Calculated properties

LAK on r2SCAN geometries predicts that an O atom (bonded to 1 In, 1 Ga and 2 Zn; 2.81 Å from the defect) at an O vacancy (charge +2; the missing O was bonded to 1 In and 2 Ga; nearest metals Ga at 2.4 Å, Zn at 2.7 Å, Ga at 2.7 Å, In at 2.8 Å and Zn at 2.8 Å) in amorphous InGaZnO4 (cooled at 3 K/ps) (remark: such values missed their lab check; a learned potential made the glass) has a ¹⁷O quadrupole coupling constant (C_Q) of -2.65 MHz.